Task: estimate the PET-OMAD-S (machine-learned potential) result for an isolated sheet of In4SeS3 (remark: doubtful: the cell and its end members may not have kept one structure).
Answer: mixing energy relative to isostructural InSe and InS sheets 2.557 meV per atom